PBEsol gives Cu3Pt2Co2 (space group I4mm) a mean density of states in a window of roughly ±0.2 eV centred on E_F of 0.868 states/eV per atom, a spin polarization P close to the Fermi level of -58.84 % and a largest atomic spin magnetic moment of 1.896 Bohr magnetons.